[r²SCAN+rVV10] P6_3mc CdSe (10-10) covered by Pnnm FeP2 (010): work of separation = 0.52 J/m², shortest distance across = 2.30 Å, interface dipole = 0.46 eV
[r2SCAN] a-HfSiO4/Hf3Al interface (remark: a learned potential made the glass): work function of the parted electrode = 3.484 eV, unrelaxed work of separation = 2.482 J/m²
[r²SCAN with HSE06 band edges] Hf2Pd on ZnO(000-1) (remark: this method failed its lab check): electron barrier = -0.31 eV, hole barrier = 2.81 eV
[r2SCAN] a-Al2O3/crystalline HfMoC2 interface (remark: a learned potential made the glass; this method failed its lab check): effective work function = 3.863 eV
[r²SCAN+rVV10 with HSE06 band edges] P21/c Co2Al9(101) on Pmn21 Cu2HgSiSe4(110) (remark: this method failed a lab check: a barrier's change between two metals on one substrate): electron barrier = 0.01 eV, hole barrier = 1.03 eV
[r2SCAN] a-HfO2/AgFe interface (remark: a learned potential made the glass): work function of the parted electrode = 4.090 eV, unrelaxed work of separation = 0.516 J/m²
[HSE06] Sb in place of Si at the interface of NiSi(010) on Si(001), 1.69×10¹⁴ per cm² (remark: an idealized interface; the same calculation in r2SCAN failed its lab check): energy relative to the main interface site (in place of Si, in the interior of Si) = 0.86 eV, energy relative to the main interface site (in place of Si, in the third atomic layer of Si) = 0.26 eV, energy relative to the main interface site (in place of Si, in the second atomic layer of Si) = 0.16 eV, energy relative to the main interface site (in place of Si, in the first atomic layer of Si) = 0.00 eV, energy relative to the main interface site (in place of Si, in the interior of NiSi) = 1.04 eV
[r²SCAN with HSE06 band edges] YTe/H-terminated diamond (110) interface (remark: this method failed its lab check): electron barrier = 4.90 eV, hole barrier = 0.40 eV
[r²SCAN+rVV10] I-42d CdGeAs2(100) on Fd-3m Si(110): work of separation = 1.68 J/m², shortest distance across = 2.32 Å, interface dipole = -0.80 eV
[r²SCAN+rVV10] Fm-3m ThO2 (111) covered by C2/m NbSb2 (001) (remark: this method failed a lab check: work of separation): work of separation = 1.32 J/m²
[r²SCAN+rVV10] I-42d ZnCN2 (110) covered by Cmcm VB (001) (remark: this method failed a lab check: work of separation): work of separation = 1.33 J/m²
[r²SCAN+rVV10] I-42d AgGaS2(110) on I-42d CdSiAs2(110): work of separation = 0.71 J/m², shortest distance across = 2.21 Å, interface dipole = 0.31 eV